Crystal & Symmetry & Functional & Remark & Result \\
\hline
BaCaPdCd & R3m & RPA@r2SCAN & - & formation enthalpy -0.36 eV atom⁻¹ \\
B4P2AsSb & Amm2 & WC & doubtful & electron effective mass 0.33 m₀ \\
B2AlInPAs3 & Cm & DFT-r2SCAN & - & calculated Eg 0.39 eV \\
In4GaAs2P3 & R3m & HISS & - & electron effective mass 0.10 m₀ \\